{"formula": "gaseous TiCl3(NC4H8)", "case": "name: trichloro(pyrrolidino)titanium", "xc": "ωB97M-V//ωB97X-D3(BJ)", "remark": "not checked against measurements", "vertical ionization energy [eV]": 9.11, "vertical electron affinity [eV]": 1.68, "adiabatic electron affinity [eV]": 2.29, "anion vertical detachment energy [eV]": 2.77}
{"formula": "gaseous S2", "case": "name: disulfur", "xc": "B2GP-PLYP-D3(BJ)//ωB97X-D3(BJ)", "remark": "not checked against measurements", "vertical ionization energy [eV]": 9.39, "vertical electron affinity [eV]": 1.36, "anion vertical detachment energy [eV]": 1.67}
{"formula": "gaseous SbMe", "case": "name: methylantimony", "xc": "PBE0-D3(BJ)//ωB97X-D3(BJ)", "remark": "not checked against measurements", "vertical ionization energy [eV]": 8.04, "adiabatic ionization energy [eV]": 7.97, "vertical electron affinity [eV]": 0.89, "adiabatic electron affinity [eV]": 0.96, "anion vertical detachment energy [eV]": 0.94}
{"formula": "gaseous Rh(CO)(NO)", "case": "name: carbonyl(nitrosyl)rhodium", "xc": "B2GP-PLYP-D3(BJ)//ωB97X-D3(BJ)", "remark": "not checked against measurements", "vertical ionization energy [eV]": 9.04, "anion vertical detachment energy [eV]": 2.00}
{"formula": "gaseous [CuF]2", "case": "name: copper monofluoride dimer", "xc": "ωB97M-V//ωB97X-D3(BJ)", "remark": "the double hybrid and the other functionals disagree", "vertical ionization energy [eV]": 9.28}
{"formula": "gaseous HfMe3", "case": "name: trimethylhafnium", "xc": "ωB97M-V//ωB97X-D3(BJ)", "remark": "not checked against measurements", "vertical ionization energy [eV]": 6.52, "adiabatic ionization energy [eV]": 6.19, "vertical electron affinity [eV]": 0.32, "adiabatic electron affinity [eV]": 0.42, "anion vertical detachment energy [eV]": 0.43}
{"formula": "gaseous Ir(SiH3)(CO)4", "case": "name: tetracarbonyl(silyl)iridium", "xc": "r²SCAN-D4//ωB97X-D3(BJ)", "remark": "not checked against measurements", "vertical ionization energy [eV]": 9.10, "adiabatic ionization energy [eV]": 7.93, "adiabatic electron affinity [eV]": 1.22, "anion vertical detachment energy [eV]": 2.24}
{"formula": "gaseous SnF3Cl", "case": "name: chlorotrifluorotin", "xc": "B2GP-PLYP-D3(BJ)//ωB97X-D3(BJ)", "remark": "not checked against measurements", "vertical ionization energy [eV]": 13.23, "adiabatic ionization energy [eV]": 12.42, "vertical electron affinity [eV]": 1.42, "adiabatic electron affinity [eV]": 2.51, "anion vertical detachment energy [eV]": 3.92}
{"formula": "gaseous Ir(OMe)", "case": "name: methoxoiridium", "xc": "r²SCAN-D4//ωB97X-D3(BJ)", "remark": "not checked against measurements; not a one-electron transition, so may not be a spectrum's first strong band", "vertical ionization energy [eV]": 8.28}
{"formula": "gaseous WO2Br2", "case": "name: dibromodioxotungsten", "xc": "CCSD(T)//ωB97X-D3(BJ)", "remark": "not checked against measurements", "vertical ionization energy [eV]": 11.52, "adiabatic ionization energy [eV]": 11.37, "vertical electron affinity [eV]": 1.63, "adiabatic electron affinity [eV]": 2.26, "anion vertical detachment energy [eV]": 2.75}
{"formula": "gaseous NiMe2", "case": "name: dimethylnickel", "xc": "PBE0-D3(BJ)//ωB97X-D3(BJ)", "remark": "not checked against measurements; a ground state's spin is unsure", "vertical ionization energy [eV]": 8.57, "adiabatic ionization energy [eV]": 7.61, "adiabatic electron affinity [eV]": 1.47}
{"formula": "gaseous Ph", "case": "name: phenyl radical", "xc": "ωB97M-V//ωB97X-D3(BJ)", "remark": "not checked against measurements", "vertical ionization energy [eV]": 9.01, "vertical electron affinity [eV]": 0.66, "anion vertical detachment energy [eV]": 1.50}
{"formula": "gaseous SiCl3(dmp)", "case": "name: trichloro(3-dimethylaminopropyl)silane", "xc": "PBE0-D3(BJ)//ωB97X-D3(BJ)", "remark": "not checked against measurements", "vertical ionization energy [eV]": 8.42, "adiabatic ionization energy [eV]": 7.54, "adiabatic electron affinity [eV]": 0.41, "anion vertical detachment energy [eV]": 2.26}
{"formula": "gaseous Ti(NH3)", "case": "name: amminetitanium", "xc": "CCSD(T)//ωB97X-D3(BJ)", "remark": "not checked against measurements", "vertical ionization energy [eV]": 5.47, "adiabatic ionization energy [eV]": 5.46}
{"formula": "gaseous Nb(NtBu)Cl3", "case": "name: (tert-butylimido)trichloroniobium", "xc": "ωB97M-V//ωB97X-D3(BJ)", "remark": "not checked against measurements", "vertical ionization energy [eV]": 9.92, "adiabatic ionization energy [eV]": 9.38, "vertical electron affinity [eV]": 1.17, "adiabatic electron affinity [eV]": 1.78, "anion vertical detachment energy [eV]": 2.25}
{"formula": "gaseous SiEt(NMe2)2", "case": "name: bis(dimethylamido)(ethyl)silicon", "xc": "B2GP-PLYP-D3(BJ)//ωB97X-D3(BJ)", "remark": "not checked against measurements", "vertical ionization energy [eV]": 6.20, "adiabatic ionization energy [eV]": 5.01, "vertical electron affinity [eV]": 0.09, "adiabatic electron affinity [eV]": 0.88, "anion vertical detachment energy [eV]": 1.50}
{"formula": "gaseous IrCp(SMe2)", "case": "name: (cyclopentadienyl)(dimethyl sulfide)iridium", "xc": "B2GP-PLYP-D3(BJ)//ωB97X-D3(BJ)", "remark": "not checked against measurements; a ground state's spin is unsure", "vertical ionization energy [eV]": 6.22, "adiabatic ionization energy [eV]": 5.95, "vertical electron affinity [eV]": 0.06, "adiabatic electron affinity [eV]": 0.71}
{"formula": "gaseous Al(C5Me5)Me", "case": "name: methyl(pentamethylcyclopentadienyl)aluminium", "xc": "B2GP-PLYP-D3(BJ)//ωB97X-D3(BJ)", "remark": "not checked against measurements", "vertical ionization energy [eV]": 5.49, "adiabatic ionization energy [eV]": 4.55, "vertical electron affinity [eV]": 0.28, "adiabatic electron affinity (the anion is rearranged) [eV]": 0.86, "anion vertical detachment energy (the anion is rearranged) [eV]": 1.82}
{"formula": "gaseous FeS", "case": "name: iron monosulfide", "xc": "ωB97M-V//ωB97X-D3(BJ)", "remark": "not checked against measurements", "vertical ionization energy [eV]": 8.17, "vertical electron affinity [eV]": 1.65}
{"formula": "gaseous HfCp2(OH)2", "case": "name: bis(cyclopentadienyl)dihydroxohafnium", "xc": "PBE0-D3(BJ)//ωB97X-D3(BJ)", "remark": "not checked against measurements", "vertical ionization energy [eV]": 8.12, "adiabatic ionization energy [eV]": 7.59}
{"formula": "gaseous C5Me5H", "case": "name: pentamethylcyclopentadiene", "xc": "r²SCAN-D4//ωB97X-D3(BJ)", "remark": "this method's mean absolute error is over its lab check's limit", "vertical ionization energy [eV]": 7.01}
{"formula": "gaseous WHCl4", "case": "name: tetrachlorohydridotungsten", "xc": "B2GP-PLYP-D3(BJ)//ωB97X-D3(BJ)", "remark": "not checked against measurements", "vertical ionization energy [eV]": 8.16, "adiabatic ionization energy [eV]": 8.00, "vertical electron affinity [eV]": 2.35, "adiabatic electron affinity [eV]": 3.00, "anion vertical detachment energy [eV]": 3.45}
{"formula": "gaseous Rh(CO)(PMe3)", "case": "name: carbonyl(trimethylphosphine)rhodium", "xc": "r²SCAN-D4//ωB97X-D3(BJ)", "remark": "not checked against measurements", "vertical ionization energy [eV]": 6.71, "adiabatic ionization energy [eV]": 5.95, "vertical electron affinity [eV]": 0.86, "adiabatic electron affinity [eV]": 1.33, "anion vertical detachment energy [eV]": 1.71}
{"formula": "gaseous PtS2", "case": "name: platinum disulfide", "xc": "PBE0-D3(BJ)//ωB97X-D3(BJ)", "remark": "not checked against measurements", "vertical ionization energy [eV]": 9.65, "vertical electron affinity [eV]": 3.08, "adiabatic electron affinity [eV]": 3.14, "anion vertical detachment energy [eV]": 3.24}